First-principles data

Q: What does harmonic transition-state theory on r2SCAN+rVV10//rev-vdW-DF2 give for the bond-breaking step N2H4* → NH2NH* + H* on oxygen-precovered ruthenium (10-15), 8.9 O nm⁻² (simulation cell of 1.35 nm² in the surface plane) (remark: the same calculation in rev-vdW-DF2 missed its lab check on clean surfaces' barriers; the layer rearranges into a higher form than its reference, and a lower one may exist; the search may have missed a lower arrangement of the layer)?
A: The decadic logarithm of the forward rate coefficient in s⁻¹ at 200 °C is 0.0, the decadic logarithm of the forward rate coefficient in s⁻¹ at 300 °C is 2.3, the decadic logarithm of the forward rate coefficient in s⁻¹ at 400 °C is 4.0 and the log10 of the reverse rate coefficient in s⁻¹ per surface site at 300 °C, for unit coverages of the reacting species is 7.6.

Task: estimate the harmonic transition-state theory on RPBE//rev-vdW-DF2 result for O elimination from adsorbed IrO(cod), giving Ir(cod)* and O*, on Ir(100) (cod: 1,5-cyclooctadiene).
Answer: decadic logarithm of the forward rate coefficient in s⁻¹ at 200 °C 9.4, decadic logarithm of the forward rate coefficient in s⁻¹ at 300 °C 10.1, decadic logarithm of the forward rate coefficient in s⁻¹ at 400 °C 10.6 and log10 of the reverse rate coefficient in s⁻¹ per surface site at 300 °C, for unit coverages of the reacting species 4.6

Q: What does harmonic transition-state theory on r2SCAN+rVV10//rev-vdW-DF2 give for the reaction Rh(acac)(cod)* → Rh(cyclo[CH2CH2CHCHCH2CHCHCH])(acac)* + H* on Rh(111) precovered with 7.6 O per nm² (1.57 nm² cell, acac: acetylacetonate, cod: 1,5-cyclooctadiene) (remark: the same calculation in rev-vdW-DF2 missed its lab check on clean surfaces' barriers; the layer rearranges into a higher form than its reference, and a lower one may exist; the layer has a lower arrangement that the search missed; the search may have missed a lower arrangement of the layer; the slab's lower magnetic state isn't used; may be too fast, as any rise to the separated fragments isn't counted)?
A: The decadic logarithm of the forward rate coefficient in s⁻¹ at 200 °C is -3.6, the decadic logarithm of the forward rate coefficient in s⁻¹ at 300 °C is -0.7 and the decadic logarithm of the forward rate coefficient in s⁻¹ at 400 °C is 1.3.

Q: What does harmonic transition-state theory on optB88-vdW//rev-vdW-DF2 give for the reaction Mo((CH3)3CN)2(N(CH3)2)2* → Mo((CH3)3CN)2(N(CH3)2)* + N(CH3)2* on Mo(321) precovered with 16.2 B per nm² (1.67 nm² cell) (remark: the same calculation in rev-vdW-DF2 missed its lab check on clean surfaces' barriers; an adsorbed state may be short-lived; may be too fast, as any rise to the separated fragments isn't counted)?
A: The decadic logarithm of the forward rate coefficient in s⁻¹ at 200 °C is 11.1, the decadic logarithm of the forward rate coefficient in s⁻¹ at 300 °C is 11.5 and the decadic logarithm of the forward rate coefficient in s⁻¹ at 400 °C is 11.7.